Computed values

Calculations on ordered Mg₀.₂₅Zn₀.₇₅Se₀.₂₅Te₀.₇₅ (R3m) with PET-MAD-S 1.6+D3(BJ) (machine-learned potential) yield a stiffness matrix element C44 of 17.98 GPa, a ν (Hill average) of 0.310, an isotropic aggregate VP of 3.900 km s⁻¹, a shear sound speed (polycrystalline) of 2.047 km s⁻¹ and a Debye temperature derived from elastic moduli of 225.7 K. With MACE-MPA-0 (machine-learned potential), we obtain for Ti₂CoAl₃ (P4/mmm) a stiffness matrix element C44 of 128.3 GPa, a ν (Hill average) of 0.272, an isotropic aggregate VP of 7.545 km s⁻¹, a shear sound speed (polycrystalline) of 4.225 km s⁻¹ and a Debye temperature derived from elastic moduli of 572.4 K. Calculations on GaAlPN (P3m1) with PET-OMat-S (machine-learned potential) yield a stiffness matrix element C44 of 42.76 GPa, a ν (Hill average) of 0.273, an empirically estimated Vickers hardness of 7.960 GPa, an isotropic aggregate VP of 6.763 km s⁻¹, a shear sound speed (polycrystalline) of 3.778 km s⁻¹ and a Debye temperature derived from elastic moduli of 497.7 K. Calculations on TiNb2Ru3 (P4/mmm) with PET-OMAD-S (machine-learned potential) yield a stiffness matrix element C44 of 72.26 GPa, a ν (Hill average) of 0.366, an isotropic aggregate VP of 5.685 km s⁻¹, a shear sound speed (polycrystalline) of 2.611 km s⁻¹ and a Debye temperature derived from elastic moduli of 355.3 K. Calculations on NiNbP₂ (P6₃/mmc) with SevenNet-l3i5 (machine-learned potential) yield a stiffness matrix element C44 of 129.5 GPa, a ν (Hill average) of 0.313, an isotropic aggregate VP of 7.325 km s⁻¹, a shear sound speed (polycrystalline) of 3.820 km s⁻¹ and a Debye temperature derived from elastic moduli of 526.1 K. Calculations on Ti2AgAl3 (R-3m) with EAM (force field) (remark: doubtful: it relaxed to a cell whose proportions differ from the given one's by over 8%) yield a stiffness matrix element C44 of 29.22 GPa, a ν (Hill average) of 0.352, an isotropic aggregate VP of 5.134 km s⁻¹, a shear sound speed (polycrystalline) of 2.455 km s⁻¹ and a Debye temperature derived from elastic moduli of 316.1 K. With PBEsol, we obtain for MgBi₂ (I4₁22) a stiffness matrix element C44 of 11.30 GPa and a ν (Hill average) of 0.399. With PET-OMat-S (machine-learned potential), we obtain for ordered CaZnGe₀.₅Sn₀.₅ (P6̄m2) a stiffness matrix element C44 of 34.06 GPa, a ν (Hill average) of 0.188, an isotropic aggregate VP of 4.397 km s⁻¹, a shear sound speed (polycrystalline) of 2.727 km s⁻¹ and a Debye temperature derived from elastic moduli of 313.1 K. With SevenNet-0 (machine-learned potential), we obtain for RbOsF₆ (R3̄) a stiffness matrix element C44 of 1.94 GPa, a ν (Hill average) of 0.344, an isotropic aggregate VP of 2.029 km s⁻¹, a shear sound speed (polycrystalline) of 0.990 km s⁻¹ and a Debye temperature derived from elastic moduli of 128.3 K. Calculations on HfTiSi (I4/mmm) with PET-MAD-S 1.6 (machine-learned potential) yield a stiffness matrix element C44 of 74.25 GPa and a ν (Hill average) of 0.283. With PET-OMat-S (machine-learned potential), we obtain for BaLa₃Zn₂ (P4mm) a stiffness matrix element C44 of 16.89 GPa, a ν (Hill average) of 0.247, an isotropic aggregate VP of 2.810 km s⁻¹, a shear sound speed (polycrystalline) of 1.629 km s⁻¹ and a Debye temperature derived from elastic moduli of 166.8 K. With CHGNet 0.3.0 (machine-learned potential), we obtain for DyNi₂O₆ (P3̄1m) a stiffness matrix element C44 of 68.60 GPa, a ν (Hill average) of 0.337, an isotropic aggregate VP of 5.214 km s⁻¹, a shear sound speed (polycrystalline) of 2.585 km s⁻¹ and a Debye temperature derived from elastic moduli of 386.6 K. Calculations on HfPt2Se4Te2 (P-3m1) with rVV10 yield a stiffness matrix element C44 of 16.60 GPa and a ν (Hill average) of 0.264. With MACE-MPA-0+D3(BJ) (machine-learned potential), we obtain for ordered Mg₀.₂Cd₀.₂Zn₀.₆Te (R3m) a stiffness matrix element C44 of 12.51 GPa, a ν (Hill average) of 0.353, an isotropic aggregate VP of 3.602 km s⁻¹, a shear sound speed (polycrystalline) of 1.716 km s⁻¹ and a Debye temperature derived from elastic moduli of 183.4 K. With PET-OMat-S (machine-learned potential), we obtain for TaZn2Si (P4/mmm) a stiffness matrix element C44 of 59.96 GPa, a ν (Hill average) of 0.334, an isotropic aggregate VP of 4.574 km s⁻¹, a shear sound speed (polycrystalline) of 2.285 km s⁻¹ and a Debye temperature derived from elastic moduli of 309.7 K. Calculations on ordered Cd₀.₆Hg₀.₄S₀.₈Te₀.₂ (R3m) with Stillinger-Weber (force field) yield a stiffness matrix element C44 of 25.73 GPa, a ν (Hill average) of 0.293, an isotropic aggregate VP of 3.930 km s⁻¹, a shear sound speed (polycrystalline) of 2.127 km s⁻¹ and a Debye temperature derived from elastic moduli of 237.3 K.